Computed values

formula & system & method & remark & result \\
\hline
Al(N(CH3)2) adsorbed on Al/Ni-terminated NiAl(110) precovered with 7.5 Cl per nm² & 0.94 nm² cell & rev-vdW-DF2 & this method missed its lab check on clean surfaces & formation energy (against Al(s), CH4(g), NH3(g) and H2(g)) 0.13 eV; change in adsorption energy from the clean surface (positive if weaker) -0.51 eV \\
CHCCHC/Co(0001) & - & r2SCAN+rVV10//rev-vdW-DF2 & the same calculation in rev-vdW-DF2 missed its lab check & formation energy (against CH4(g) and H2(g)) 5.53 eV \\
CCHCHC(C)O/Rh(211) & - & optB88-vdW//rev-vdW-DF2 & the same calculation in rev-vdW-DF2 missed its lab check & formation energy (against CH4(g), H2O(g) and H2(g)) 5.06 eV \\
BN(C(CH$_{3}$)(NCH$_{3}$))(CH$_{3}$) adsorbate on the Ni(111) slab & - & rev-vdW-DF2 & this method missed its lab check & formation energy (against BH3(g), NH3(g), CH4(g) and H2(g)) 1.29 eV \\
substitutional hydrogen on an oxygen site, H_O, in amorphous indium gallium zinc oxide (In:Ga:Zn = 4:2:3) & mean over sites, Fermi level at the conduction band minimum, against ½O$_{2}$ and ½H$_{2}$ & HSE06 (relaxed in HSE06) & a learned potential made the glass; not checked against measurements & formation energy (charge +1) 3.06 eV \\
N dopant at the O site of amorphous Ga-Zn-O with cation ratio Ga:Zn = 1:5 & Fermi level at the conduction band edge, reference states ½N$_{2}$ and ½O$_{2}$, oxygen site with original nearest neighbors Ga (1.87 Å) and Zn (2.02, 2.03, 2.12 Å) & DFT-r2SCAN & a learned potential made the glass; not checked against measurements, and a related check on crystals missed; a single hole may be bound too weakly; one site in one model & formation energy (charge 0) 4.56 eV \\
interstitial F in amorphous In-Ga-Zn oxide (In:Ga:Zn = 2:3:1) & at a site where it rests at charge -1 as a fluoride ion, with F bonded to In at 2.21 Å, In at 2.23 Å, In at 2.44 Å, In at 2.46 Å, Fermi level at the conduction band minimum, against ½F2 & HSE06 (relaxed in HSE06) & a learned potential made the glass; not checked against measurements; one site in one model & formation energy (charge -1) -2.93 eV \\
F dopant at the O site of amorphous In-Zn-O with cation ratio In:Zn = 1:5 & O site initially coordinated by four Zn (1.93, 1.99, 2.04, 2.07 Å), Fermi level at the CBM, chemical potentials from ½F$_{2}$ and ½O$_{2}$ & DFT-HSE06 & a learned potential made the glass; not checked against measurements; one site in one model; in a larger cell the conduction band may take its electrons & formation energy (charge -1) 0.99 eV \\
N on O's site in amorphous Ga2O3 & at an O site originally bonded to Ga at 1.82 Å, Ga at 1.87 Å, Ga at 2.16 Å, Fermi level at the conduction band minimum, against ½N2 and ½O2 & DD-PBE0 & a learned potential made the glass; not checked against measurements, and a related check on crystals missed; one site in one model & formation energy (charge +1) 6.69 eV; formation energy (charge -1) 2.40 eV \\
cyclo[CH(SiH$_{2}$)CHCHCHCH]/tetragonal MoSi$_{2}$(112) (Si-terminated) & - & rev-vdW-DF2 & this method missed its lab check; the surface itself rearranges; some starts fell apart, so it may be short-lived & formation energy (against SiH4(g), CH4(g) and H2(g)) 4.03 eV \\
SiClF surface species on a CoSi$_{2}$(111) slab with silicon termination & - & RPBE//rev-vdW-DF2 & the same calculation in rev-vdW-DF2 missed its lab check & formation energy (against HF(g), SiH4(g), HCl(g) and H2(g)) -2.08 eV \\
nitrogen incorporated in place of oxygen in a low-density amorphous InGaZnO$_{4}$ network (mass density 4.75 g/cm³) & O site originally coordinated by Ga (1.80 Å) and two Zn (1.91, 2.10 Å), E$_{F}$ at the CBM, referenced to ½N$_{2}$ and ½O$_{2}$ & HISS & a learned potential made the glass; not checked against measurements, and a related check on crystals missed; a single hole may be bound too weakly; one site in one model & formation energy (charge 0) 4.54 eV \\
interstitial F in a non-crystalline In-Ga-Zn mixed oxide (In:Ga:Zn = 3:1:1 by moles of metal) & fluoride bridging three In atoms when the charge is -1, In–F bonds 2.15 Å, 2.27 Å and 2.38 Å long, E$_{F}$ at the conduction band bottom, F chemical potential taken from ½F$_{2}$ & DFT-r2SCAN & a learned potential made the glass; not checked against measurements; one site in one model; includes a lasting rearrangement of the glass & formation energy (charge -1) -2.64 eV \\
adsorption complex of cyclo[CH(SiCl$_{2}$)CHCHCHCH] on the (011) plane of MnP-type RhSi terminated by Si atoms (b the shortest axis, c the longest) & - & rev-vdW-DF2 & this method missed its lab check & formation energy (against HCl(g), SiH4(g), CH4(g) and H2(g)) 1.44 eV \\
oxygen interstitial (O_i) in amorphous Ga-Zn oxide with Ga:Zn = 1:1 & at a site where it rests at charge 0 as a peroxide ion, with O bonded to Ga at 1.98 Å, Zn at 2.15 Å, and O bonded to Ga at 1.92 Å, Zn at 1.98 Å, Zn at 2.15 Å, Fermi level at the conduction band minimum, against ½O2 & DFT-r2SCAN & a learned potential made the glass; not checked against measurements, and a related check on crystals missed; a single hole may be bound too weakly; one site in one model & formation energy (charge -1) -0.13 eV \\
H_i near the a-Al$_{2}$O$_{3}$/bixbyite In$_{2}$O$_{3}$(001) interface & 4.9 Å into the amorphous Al2O3 from interface 2, bonded to 1 O at charge +1, bonded to 2 Al at charge -1, Fermi level at the VBM of bixbyite In2O3, against H2 molecules & DFT-HSE06 & one site in one model; not checked against measurements & formation energy (charge +1) -3.07 eV; formation energy (charge 0) 2.42 eV; formation energy (charge -1) 4.87 eV \\
atomic H adsorbed on Mo(110) precovered with 1.7 (CH3)3CN per nm² & 1.75 nm² cell & RPBE//rev-vdW-DF2 & the same calculation in rev-vdW-DF2 missed its lab check on clean surfaces & formation energy (against H2(g)) -0.63 eV \\
N_O defect in a-In-Ga-Zn-O with a cation ratio of In:Ga:Zn = 10:1:1 & Fermi level at the conduction band edge, reference states ½N$_{2}$ and ½O$_{2}$, oxygen site with original nearest neighbors Zn (2.03 Å) and In (2.13, 2.16, 2.37 Å) & DFT-HSE06 & a learned potential made the glass; not checked against measurements, and a related check on crystals missed; one site in one model & formation energy (charge -1) 3.90 eV \\
H2O/2OH defect from one additional water molecule in amorphous In-Ga-Zn-O (cation composition 2:1:3) & at a site beside a void where it rests at charge 0 as two hydroxyls, with O bonded to Zn at 2.01 Å, In at 2.18 Å, In at 2.30 Å, and O bonded to Zn at 1.92 Å, In at 2.13 Å, Fermi level at the conduction band minimum, against water vapour & DFT-HSE06 & a learned potential made the glass; not checked against measurements, and a related check on crystals missed; without dispersion; one site in one model & formation energy (charge 0) -0.82 eV \\
PH adsorbed on the Mo/N-terminated (001) surface of β-Mo$_{2}$N & - & optB88-vdW//rev-vdW-DF2 & the same calculation in rev-vdW-DF2 missed its lab check; the program warned about an electronic state & formation energy (against PH3(g) and H2(g)) -2.34 eV \\
SiOC(CH$_{3}$)(CHC(CH$_{3}$)(O)) on NiSi$_{2}$(111), Si termination & - & r2SCAN+rVV10//rev-vdW-DF2 & the same calculation in rev-vdW-DF2 missed its lab check & formation energy (against CH4(g), H2O(g), SiH4(g) and H2(g)) 4.25 eV \\
Hf-site In near the a-HfO$_{2}$/a-InGaZn$_{4}$O$_{7}$ interface & 1.1 Å into the amorphous HfO2 from interface 1, at a site bonded to 7 O, Fermi level at the VBM of amorphous InGaZn4O7, against tetragonal In and hcp Hf & DFT-r2SCAN & one site in one model; not checked against measurements & formation energy (charge -1) 7.81 eV \\
CH3N(CH)CH2 adsorbed on Ni-terminated δ-Ni2Si(100) (axes b < a < c) & - & rev-vdW-DF2 & this method missed its lab check & formation energy (against CH4(g), NH3(g) and H2(g)) 3.00 eV \\
atomic O adsorbed on Ru(0001) precovered with 1.9 chd per nm² & 1.59 nm² cell, chd: 1,3-cyclohexadiene & optB88-vdW//rev-vdW-DF2 & the same calculation in rev-vdW-DF2 missed its lab check on clean surfaces & formation energy (against H2O(g) and H2(g)) -0.81 eV \\